Computed values

[r2SCAN] trigonal Rh2Ir7 (No. 162), (10-10) slab, film thickness 8.1 Å: computed energy gap = 0.00 eV
[SevenNet-l3i5 (machine-learned potential)] tetragonal Fe4Ge (No. 87) (remark: doubtful: it relaxed to a cell whose proportions differ from the given one's by over 8%): mean atomic volume = 12.1 Å³ per atom
[PBEsol] NbW4Mo (P3m1), (11-20) surface, 6.7 Å film (remark: doubtful): DOS within ~0.2 eV of E_F = 0.877 states/eV per atom
[PBEsol] Co4Pd3Pt3Ni2 (P1): total magnetic moment per atom = 0.89 μ_B/atom
[HISS] tetragonal Pt2RhTi3 (No. 123), (110) slab, film thickness 8.0 Å: DOS within ~0.2 eV of E_F = 0.682 states/eV per atom
[HSE06] trigonal ordered Cd0.25Zn0.75S0.625Te0.375 (No. 156), point defect S_Te[0] (site 1 of 3), 48 atoms/cell: average nearest-neighbor outward relaxation at the defect site = -0.226 Å, largest atomic shift in the host crystal = 0.237 Å
[HSE06] orthorhombic PdMgCa (No. 62), (100) slab, film thickness 14.5 Å: electron work function = 3.69 eV
[vdW-DF] tetragonal AlAgAu14 (No. 123): DOS within ~0.4 eV of E_F = 0.289 states/eV per atom
[PBEsol] Zr2Co2Au (P4/mbm), (100) surface, 3.4 Å film: surface energy γ = 2.06 J/m²
[HLE17] monoclinic WCa2SeO8 (No. 13): hole eff. mass (directional harmonic avg.) = 3.229 m₀
[rVV10] trigonal ordered Ga0.5Al0.5Te0.375Se0.625 (No. 156), point defect Sb_Se (site 2 of 5), sublattice concentration 1/20: substitution energy = 1.97 eV
[r2SCAN] orthorhombic Al6CuPt (No. 47), point defect V_Al[0] (site 2 of 3), 32 atoms/cell: average nearest-neighbor outward relaxation at the defect site = -0.026 Å, largest atomic shift in the host crystal = 0.118 Å
[r²SCAN+SOC] tetragonal MgBaAsF (No. 129), (100) slab, film thickness 10.9 Å (remark: doubtful: it includes the strain energy of another functional's geometry): surface energy γ = 0.82 J/m²
[PBEsol] Mn3Au4 (I4/mmm) (remark: not the ground state; without LO-TO splitting): maximum zone-center phonon frequency (no LO-TO splitting) = 225 1/cm
[r²SCAN+SOC] cubic Zn3Zr3N (No. 227): E_f = -0.85 eV per atom
[PBEsol] triclinic Ta4Zr3C7 (No. 1), point defect C_i[0], 42 atoms/cell: DOS within ~0.4 eV of E_F = 0.279 states/eV per atom